Calculated properties

compound; case; theory; remark; result
an N dangling bond (backed by two Si) with Se in place of the N near the interface of Si3N4 on the polar faces of GaN; 2.5 Å into the amorphous Si3N4 from interface 2, the N face, (000-1), of GaN against Si3N4; hybrid DFT (HSE06); "one site in one model; this method missed its lab check"; "ε(+2/+1) − E_VBM, GaN 1.44 eV; ε(+1/0) − E_VBM, GaN 1.64 eV"
(V_O + 2H) defect near the interface of SiO2 on the polar surfaces of GaN; 2.5 Å from the Ga-face GaN (0001) interface (interface 1) into the amorphous SiO2; HISS; "one site in one model; the passivant doesn't stay bonded at the defect; the defect moves or rebonds away from this site; the same calculation in HSE06 missed its lab check"; ε(+4/+2) − E_VBM, GaN 1.78 eV
near-interface V_O–H defect in the Al2O3/GaN(0001) stack; 4.8 Å from the Ga-face GaN (0001) interface (interface 1) into the amorphous Al2O3; HISS; "one site in one model; a metastable level in HSE06; includes a wider rearrangement of the stack; the same calculation in HSE06 missed its lab check"; ε(0/-1) − E_VBM, GaN 3.43 eV